When Mo substituting for Si at the coincidence interface of tetragonal MoSi2(110) with bcc Ta(110) (1 antisite/1.06 nm², supercell matching 3:7 surface cells, rotation θ = 24.7°, ε(Ta) = 1.4%, -3.1%) is calculated with r2SCAN (remark: this method missed its lab check; an idealized interface, with no sites tried inside the Ta; the conductor would break within itself first), the Rice-Wang change in the work of separation per antisite atom (negative if embrittling) (antisite atom on the Ta fracture surface) is 0.74 eV and the change in the work of separation per area (antisite atom on the Ta fracture surface) is 0.11 J/m².